First-principles data

Formula & Symmetry & System & Theory & Remark & Result \\
\hline
WSi2 & I4/mmm & Os migration by the vacancy mechanism, on W's site, paired with a vacancy of W, rich limits set by the pure elements or spontaneous vacancies, ignoring other compounds & PBEsol on r²SCAN geometries & the same calculation in r2SCAN missed its lab check; may not be converged with the cell's size; an upper bound; diffusion in real samples may be far faster & E_a for diffusion, equilibrium c_v, W-rich 9.71 eV; E_a for diffusion, equilibrium c_v, Si-rich 8.37 eV \\
Al & Fm-3m & vacancy-mediated Sb diffusion, on the Al sublattice, in a pair with one Al vacancy & DFT-r2SCAN & this method missed its lab check on differences between solutes & Q with thermal equilibrium vacancies 1.17 eV; activation energy of diffusion at a fixed vacancy concentration 0.44 eV \\
ScAl & Pm-3m & vacancy-mediated Ge diffusion, starting pair Ge_Sc–V_Sc, lowest pair with Ge at Al's site, elemental or spontaneous-vacancy rich limits, no competing compounds & RPBE on r²SCAN geometries & the same calculation in r2SCAN missed its lab check; an upper bound; diffusion in real samples may be far faster & E_a for diffusion, equilibrium c_v, Sc-rich 1.77 eV; E_a for diffusion, equilibrium c_v, Al-rich 0.91 eV \\
ZrB2 & P6/mmm & vacancy-mediated Ca diffusion, substitutional on the Zr site, paired with a Zr vacancy, chemical potentials limited by the elemental phases or spontaneous vacancy formation, competing compounds neglected & optB86b-vdW on r²SCAN geometries & the same calculation in r2SCAN missed its lab check; may not be converged with the cell's size; diffusion in real samples may be far faster & E_a for diffusion, equilibrium c_v, Zr-rich 11.33 eV; E_a for diffusion, equilibrium c_v, B-rich 8.17 eV \\
HfN & Fm-3m & vacancy-mediated Sn diffusion, substitutional on the N site, paired with a N vacancy, chemical potentials limited by the elemental phases or spontaneous vacancy formation, competing compounds neglected & RPBE on r²SCAN geometries & the same calculation in r2SCAN missed its lab check; diffusion in real samples may be far faster & E_a for diffusion, equilibrium c_v, Hf-rich 2.48 eV; E_a for diffusion, equilibrium c_v, N-rich 3.25 eV \\
Ti2AlC & P63/mmc & vacancy-mediated Cd diffusion, on the Al sublattice, in a pair with one Al vacancy & RPBE on r²SCAN geometries & the same calculation in r2SCAN missed its lab check; diffusion in real samples may be far faster & activation energy of diffusion with equilibrium vacancies, referenced to bulk Al 3.44 eV \\
CuAl2 & I4/mcm & vacancy-mediated Re diffusion, substitutional on the Al site, paired with an Al vacancy, chemical potentials limited by the elemental phases or spontaneous vacancy formation, competing compounds neglected & RPBE on r²SCAN geometries & the same calculation in r2SCAN missed its lab check; diffusion in real samples may be far faster & E_a for diffusion, equilibrium c_v, Cu-rich 2.03 eV; E_a for diffusion, equilibrium c_v, Al-rich 2.26 eV \\
PtAl2 & Fm-3m & vacancy-mediated Sn diffusion, substitutional on the Al site, paired with an Al vacancy, chemical potentials limited by the elemental phases or spontaneous vacancy formation, competing compounds neglected & PBEsol on r²SCAN geometries & the same calculation in r2SCAN missed its lab check; diffusion in real samples may be far faster & E_a for diffusion, equilibrium c_v, Pt-rich 1.99 eV; E_a for diffusion, equilibrium c_v, Al-rich 3.29 eV \\
VN & P-6m2 & vacancy-mediated In diffusion, substitutional on the V site, paired with a V vacancy, chemical potentials limited by the elemental phases or spontaneous vacancy formation, competing compounds neglected & optB86b-vdW on r²SCAN geometries & the same calculation in r2SCAN missed its lab check; a structure wasn't relaxed in its final electronic state; diffusion in real samples may be far faster & E_a for diffusion, equilibrium c_v, V-rich 6.63 eV; E_a for diffusion, equilibrium c_v, N-rich 3.90 eV \\
TiSi & Pnma & vacancy-mediated Ag diffusion, on the Ti site, paired with a V_Ti, axes b < c < a, rich limits from the pure elements or spontaneous vacancy formation, competing phases ignored & PBEsol on r²SCAN geometries & the same calculation in r2SCAN missed its lab check; diffusion in real samples may be far faster & E_a for diffusion, equilibrium c_v, Ti-rich 6.33 eV; E_a for diffusion, equilibrium c_v, Si-rich 4.63 eV \\
HfB2 & P6/mmm & vacancy-mediated Rh diffusion, substitutional on the Hf site, paired with a Hf vacancy, chemical potentials limited by the elemental phases or spontaneous vacancy formation, competing compounds neglected & RPBE on r²SCAN geometries & the same calculation in r2SCAN missed its lab check; may not be converged with the cell's size; diffusion in real samples may be far faster & E_a for diffusion, equilibrium c_v, Hf-rich 8.63 eV; E_a for diffusion, equilibrium c_v, B-rich 5.70 eV \\
Ni3Si & Pm-3m & vacancy-mediated Li diffusion, substitutional on the Ni site, paired with a Ni vacancy, chemical potentials limited by the elemental phases or spontaneous vacancy formation, competing compounds neglected & PBEsol on r²SCAN geometries & the same calculation in r2SCAN missed its lab check; an upper bound; diffusion in real samples may be far faster & E_a for diffusion, equilibrium c_v, Ni-rich 2.69 eV; E_a for diffusion, equilibrium c_v, Si-rich 1.99 eV \\